First-principles data

Q: What does DFT-r2SCAN give for Sc at a Σ = 7 (321)[-111] symmetric tilt boundary in BCC Mo (area per solute atom of 0.93 nm²) (remark: not checked against measurements)?
A: The segregation energy to the free surface, referenced to a substitutional solute in bulk Mo, most favourable site on either fracture surface (negative favours segregation) is -1.27 eV.

Q: What does BEEF-vdW on rescaled rev-vdW-DF2 geometries give for outward migration of atomic sulfur at the silicon-terminated (10-12) surface of NbSi2 (1.0 S atoms/nm², from the most stable subsurface site within 2.15 Å of the surface to the most stable surface site) (remark: not checked against measurements; a host atom moved far off its site; metastable, as a structure with a displaced host atom lies over 1 eV lower; a lower route may have been missed; the saddle leads to a state with a displaced host atom)?
A: The overall activation barrier Ea (not ZPE-corrected) is 0.19 eV.

Task: estimate the optB86b-vdW on r2SCAN geometries result for Fe migration by the vacancy mechanism in Re (space group P63/mmc) (on Re's site, paired with a vacancy of Re) (remark: the same calculation in r2SCAN missed its lab check on differences between solutes).
Answer: activation energy for diffusion including vacancy formation, thermal equilibrium vacancies 4.93 eV and extrinsic diffusion activation energy (fixed vacancy concentration) 1.59 eV

Q: What does DFT-HSE06 give for N-on-O substitution close to the Al2O3/Al0.25Ga0.75N(0001) heterointerface (1.0 Å into the amorphous Al2O3 from interface 1, the Ga face, (0001), of Al0.25Ga0.75N against Al2O3, at a site bonded to 2 Al + 1 Ga, Fermi level at the VBM of Al0.25Ga0.75N, against N2 molecules and O2 molecules) (remark: one site in one model; a nearby site is lower; a lower state of another sort isn't counted; includes a wider rearrangement of the stack; not converged with the cell's size; not checked against measurements)?
A: The E^f (q = +3) is 1.66 eV.

Q: What does PBE0-D3(BJ)//ωB97X-D3(BJ) give for the gas-phase reaction e + SnCl3(NiPr2) → NiPr2⁺ + SnCl3⁻ + e (ion-pair formation, rearranged cation) (remark: not checked against measurements)?
A: The 0 K thermochemical threshold energy is 3.03 eV.

Task: estimate the rev-vdW-DF2 result for Rh(acac)(cod) adsorbed on Rh(111) precovered with 23.5 B per nm² (1.57 nm² cell, acac: acetylacetonate, cod: 1,5-cyclooctadiene) (remark: this method missed its lab check on clean surfaces; the surface itself rearranges; an adsorbed state may be short-lived; the layer has a lower arrangement that the search missed; the search may have missed a lower arrangement of the layer; it binds differently on the clean surface).
Answer: ΔE_ads relative to the clean surface (positive = weaker adsorption) 0.05 eV

Task: estimate the r2SCAN ΔSCF on r2SCAN+rVV10 geometries result for a C atom (bonded to H and 2 C) of intact adsorbed 2,2,6,6-tetramethyl-3,5-heptanedione (enol) on 0.25 ML O(hcp)/Ru(0001)-(2×2) (θ = 0.57 nm⁻²) (remark: its lab check passed, but had no case like this).
Answer: BE(C 1s) relative to the Fermi edge with single-line experimental calibration 284.17 eV

Task: estimate the DFT-r2SCAN result for monoclinic Hf0.5Zr0.5O2, space group P21/c, with Al on 9.38% and V on 9.38% of cation sites (fully relaxed Hf13Zr13Al3V3O64 supercell, one special quasi-random structure) (remark: not checked against measurements).
Answer: one third of the trace of the optical dielectric tensor 4.84

Task: estimate the HSE06-D3(BJ)//r2SCAN+rVV10 with a ωB97M-V cluster correction result for the reaction S-H* + Ti(NMe2)4 → S-Ti(NMe2)3* + HNMe2 (first ligand exchange) on Ge(100)-(2×1), with one SH and one H on each dimer, and every SH on the same side of the row (1.28 nm² cell) (remark: r2SCAN+rVV10 missed its lab check on barriers; no saddle was found; the barrier from the intact adsorbed state is unknown).
Answer: overall activation energy, largest rise from any state to a later one, with desorption included 0.53 eV

Q: What does DFT-r2SCAN give for the Li-Si pair (LiAl–SiAl) in AlN (lowest-energy structure taken separately for each charge) (remark: the spin is unsure; not checked against measurements)?
A: The lowest eigenvalue of the elastic dipole tensor in charge state +1, with the Fermi level at the VBM (positive for lattice expansion) is -3.5 eV, the intermediate principal component of the defect elastic dipole in charge state +1, Fermi energy at the valence-band maximum, positive for a defect that expands the host is 0.7 eV and the maximum eigenvalue of the elastic dipole tensor Pij for q = +1 and EF = E_VBM (positive = expansive) is 4.4 eV.

Task: estimate the rev-vdW-DF2 result for gaseous Fe(C5H4SiMe3)2 (C5H4SiMe3 has SMILES C[Si](C)(C)c1cc[cH-]c1) (of the crystal in space group P21/c, Z = 2 (primitive cell)).
Answer: lowest harmonic frequency ω_min 15 cm^-1

Task: estimate the DD-PBE0 on HSE06 geometries result for S on O's site next to Ta on Hf's site in monoclinic HfO2 (space group P21/c) (charge 0, spin 1/2, on the O site with 3 Hf at a mean 2.08 Å, about C1 symmetry, nucleus: O with 1 Ta at 2.11 Å and 3 Hf at 2.14 to 2.25 Å, 2.11 Å from the atom with the most spin).
Answer: ¹⁷O A_iso -0.91 MHz, ¹⁷O dipolar hyperfine coupling T (A∥ = a_iso + 2T) -6.66 MHz and site spin magnetisation (Voronoi-cell integration) 0.057 electrons

Q: What does PBE0-D3(BJ)/SMD//B3LYP-D4 give for the aqueous cleavage of the Si-O bond of Si(OH)2-O in the ring Si(OH)2O(SiH2O)2 (a cluster model of strained SiO2) by F⁻ with NH4⁺ (explicit solvation by 3 extra waters, 1 molar etchant in preassociated form, associative channel) (remark: this method missed its lab check)?
A: The ΔG‡(25 °C, largest rise from reactants or any earlier minimum) is 45.9 kJ mol⁻¹ and the log10 of the Eyring rate constant per bond (s⁻¹) at 25 °C and 1 M preassociated etchant is 4.7.

Task: estimate the PBEsol ΔSCF on HSE06 geometries result for an O atom (bonded to 3 Al at 1.73 to 2.04 Å; 5.0 Å from the defect's centre; 4.3 Å into the amorphous Al2O3 from the interface) at an O vacancy (charge 0; 0.4 Å into the amorphous Al2O3 from the interface) in a stack of a-Al2O3 on a-In3GaZn2O8 (remark: atoms' shifts narrowly missed their lab check; one small model of the interface).
Answer: O 1s chemical shift from the average binding energy in the bulk-like region of the amorphous Al2O3 in the absence of the defect -0.41 eV, initial-state contribution to the O 1s core-level shift relative to the mean line position inside defect-free amorphous Al2O3 -0.28 eV and total minus initial-state O 1s BE shift, both measured from the mean line inside the amorphous Al2O3 with the defect absent -0.13 eV

Task: estimate the DFT-r2SCAN result for Sb on W's site in amorphous W2C (mean over sites) (remark: not checked against measurements; a learned potential made the glass; only 1 site gave a value; sites were chosen for an easy hop of the host's atom).
Answer: jump barrier into an adjacent tungsten vacancy 0.86 eV and excess activation energy of vacancy-mediated hopping over W's own (hop barrier difference less vacancy binding) 0.53 eV

Task: estimate the r2SCAN+rVV10//rev-vdW-DF2 result for the reaction Cu(hfac)(cod)(g) + 3/2 [AlI3]2(g) + 7/2 H2(g) → CuAl2(s) + Al(hfac)I2(g) + cod(g) + 7 HI(g) (cod: 1,5-cyclooctadiene, hfac: hexafluoroacetylacetonate) (remark: this method missed its lab check, putting depositions too far uphill).
Answer: reaction energy (electronic) 5.90 eV, reaction free energy at 200 °C with each gas at 1 bar 3.45 eV, reaction free energy at 300 °C with each gas at 1 bar 3.00 eV and reaction free energy at 400 °C with each gas at 1 bar 2.55 eV

Q: What does r2SCAN on r2SCAN+rVV10 geometries give for 2H-WSe2 (P63/mmc) substitutionally doped with silicon to 6.7×10²⁰ cm⁻³ (2.08% of the selenium sites) (non-SOC calculation, bulk layered phase, ordered array of charge-neutral dopants, undoped lattice constants from r2SCAN+rVV10) (remark: not checked against measurements)?
A: The shift of the lowest VBM sublevel (doped − undoped) is -0.070 eV, the spectral weight of the lowest sublevel of the split valence band edge is 87 %, the shift caused by doping in the second lowest of the levels split from the top of the valence band is 0.783 eV and the weight of the second-lowest split VBM level in the spectral function is 12 %.

Q: What does DFT-r2SCAN give for F in an interstitial position (F_i) in rhombohedral LaAlO3 (space group R-3c)?
A: The closest fluorine–aluminum distance, charge state +1 is 1.93 angstrom and the closest fluorine–aluminum distance, charge state -1 is 2.05 angstrom.

Task: estimate the rev-vdW-DF2 result for CH4 adsorbed on Ru/Si-terminated CsCl-type RuSi(110) precovered with 8.2 CH3 per nm² (0.97 nm² surface supercell) (remark: this method missed its lab check on clean surfaces; the surface itself rearranges).
Answer: Ead (negative = bound) -0.14 eV and ΔE_ads relative to the clean surface (positive = weaker adsorption) -0.02 eV

Task: estimate the r2SCAN+rVV10 result for initially unpassivated InP(110) with bromine adsorbed to an areal density of 5.4 atoms/nm² (surface unit cell of 1.47 nm²) (remark: a rebuilt layer, which a real surface needn't reach).
Answer: mean Bader charge before modification of surface P bonded to 1 Br of the added atoms -0.82 e and post-modification mean Bader charge of surface P bound to 1 added Br 0.15 e

Task: estimate the one-shot HSE06 on r2SCAN+rVV10 orbitals and geometries result for a t-Hf0.5Zr0.5O2 (112) slab in vacuum (P42/nmc, 8 cation layers) (Miller indices referred to a 3.6 × 3.6 × 5.2 Å cell, alternating Hf and Zr planes, 1 O each replaced by 2 Cl per surface per 37 Å² cell) (remark: not checked against measurements; it may have no barrier to the lower form; only metastable; the k-mesh can miss a band edge).
Answer: electron affinity (EA) from the bulk conduction band minimum, higher-vacuum-level face 3.98 eV and E_vac − E_CBM(bulk) at the face with the lower vacuum level 3.88 eV

Q: What does rev-vdW-DF2 give for the band of the symmetric C-H stretch of CH3 bonded to N (2 modes per cell) at the reacting site after the step SiMe3(NMe2) → SiMe3* + NMe2* on bare α-quartz SiO2(0001) surface, dangling bonds closed by siloxane bridges (1.4 nm² supercell) (remark: the product may have lower forms)?
A: The bond length averaged over the stretching bonds is 1.107 angstrom.

Q: What does DFT-r2SCAN give for a Ti atom (bonded to 6 N at 1.78 to 2.40 Å; bonded to the added N; in the electrode's outer plane) at N on O's site (2.0 Å into the amorphous ZrO2 from the electrode's outer plane) in a stack of TiN(001)–amorphous ZrO2–TiN(001) junction with O added at an areal density of 5.2 nm⁻² (remark: one small model of the interface)?
A: The Bader partial charge q of titanium (ground state) is 1.98 e.

Task: estimate the DD-r2SCAN result for Co on Si's site in Si2N2O (space group Cmc21) (net spin 5 μB at charge 0 and 4 μB at charge -1) (remark: such values missed their lab check).
Answer: lattice relaxation energy in charge state 0, starting from the relaxed structure of charge state -1 0.74 eV, Huang–Rhys factor on the q = 0 potential energy surface, starting from the q = -1 structure 11, ħΩ (charge 0, 0/-1 configuration coordinate) 56 meV, lattice relaxation energy in charge state -1, starting from the relaxed structure of charge state 0 0.75 eV, Huang–Rhys factor on the q = -1 potential energy surface, starting from the q = 0 structure 11 and ħΩ (charge -1, 0/-1 configuration coordinate) 56 meV

Q: What does LAK ΔSCF on r2SCAN geometries give for the O atom (of those within 4 Å) whose 1s level changes most at an O vacancy holding two H (charge 0) in a-InGaO (In:Ga = 1:5) (remark: not checked against measurements; a learned potential made the glass; some sites include a lasting rearrangement of the glass)?
A: The ΔEB(O 1s) relative to the O average in the defect-free film (mean of 8 sites) is -0.25 eV, the lowest of 8 site-resolved oxygen 1s binding-energy shifts, with the oxygen mean in the defect-free film taken as zero is -0.71 eV, the highest of 8 site-resolved oxygen 1s binding-energy shifts, with the oxygen mean in the defect-free film taken as zero is 0.58 eV and the 1-standard-deviation spread of the O 1s XPS chemical shift over 8 sites is 0.45 eV.

Q: What does RPBE + transition-state theory with a kT/h prefactor give for a C dangling bond (backed by three Si, a C adatom on the hollow site) near the interface of SiO2 on the polar faces of 4H-SiC (model 3) (0.5 Å into the amorphous SiO2 from interface 1, the Si face, (0001), of 4H-SiC against SiO2, total charge 0, reaction: C-H → H in one of that atom's back bonds) (remark: one path at one site in one model; the same calculation in HSE06 missed its lab check)?
A: The log₁₀ of the forward reaction rate (s⁻¹) including zero-point energy at 125 °C is -36.5 and the log₁₀ of the forward reaction rate (s⁻¹) including zero-point energy at 400 °C is -16.1.

Task: estimate the r2SCAN+rVV10//rev-vdW-DF2 result for the reaction TaI5* → TaI4* + I* on Si-terminated TaSi2(10-12) precovered with 6.5 CH3 per nm² (1.53 nm² surface supercell) (remark: the same calculation in rev-vdW-DF2 missed its lab check on clean surfaces' barriers; the surface itself rearranges; any barrier to entering the layer is left out).
Answer: ETS relative to the gas-phase reactant -0.92 eV

Q: What does rev-vdW-DF2 on r2SCAN+rVV10 geometries give for the reaction Ge-Se + H2S → Ge-SH + H-Se of one molecule with one Ge-Se bond in GeSe2 in non-crystalline form (local geometry of one site selected for a low transition state: Ge–Se 2.4 Å, Ge–Se–Ge 81°, 4 Se nearest neighbours at the attacked Ge, 2 Ge at the leaving Se) (remark: the same calculation in r2SCAN+rVV10 missed its lab check on reaction energies; a learned potential made the glass)?
A: The energy of the product minus that of the free molecule plus the empty glass is 0.08 eV.

Q: What does r2SCAN+rVV10 give for a lone copper atom on platinum (111) carrying 25% of a monolayer of oxygen (remark: not checked against measurements; the program warned about an electronic state; the added element's arrangement is assumed)?
A: The Ea for hopping along the fast-diffusion direction is 0.246 eV.

Task: estimate the RPBE//rev-vdW-DF2 result for atomic H adsorbed on Si-terminated Mo3Si(110) precovered with 17.7 H per nm² (1.35 nm² cell) (remark: the same calculation in rev-vdW-DF2 missed its lab check on clean surfaces; the layer rearranges into a higher form than its reference, and a lower one may exist; an adsorbed state may be short-lived; the search may have missed a lower arrangement of the layer).
Answer: H2(g)-referenced formation energy 0.11 eV and ΔE_ads relative to the clean surface (positive = weaker adsorption) 0.05 eV

Q: What does LC-ωPBE-D3(BJ)/SMD//B3LYP-D4 give for the HF-induced Si-Si cleavage of the SiGe model cluster SiF3-Si(SiH3)2GeH3 in water (1 M etchant, 3 more waters treated explicitly, associative channel) (remark: this method missed its lab check)?
A: The free energy of the pre-reaction complex with respect to the isolated reactants at 25 °C is 31.6 kJ mol⁻¹, the G(first intermediate, adduct) − G(separated reactants) at 25 °C is 6.8 kJ mol⁻¹, the Gibbs free energy change ΔG on going from the separated reactants to the second TS (Si–O bond formation) at 25 °C is 49.8 kJ mol⁻¹, the Gibbs free energy of the second intermediate (adduct) relative to the separated reactants at 25 °C is 34.2 kJ mol⁻¹, the Gibbs energy of the third transition state relative to the separated reactants (Si-Si breaks and H transfer, 25 °C) is 107.1 kJ/mol and the G(product complex) − G(separated reactants) at 25 °C is -76.5 kJ mol⁻¹.

Task: estimate the r2SCAN+rVV10 result for a bilayer of WSSe (Se-W-S from the bottom) on WSSe (S-W-Se from the bottom) sliding from AbA BcB to AbA CaC stacking (under a vertical pressure of 2 GPa, sites lettered from the bottom, anions in capitals) (remark: not checked against measurements).
Answer: ideal interlayer shear strength 693 MPa, single-layer 2D elastic constant C11 145.4 N/m and single-layer 2D elastic constant C12 30.0 N/m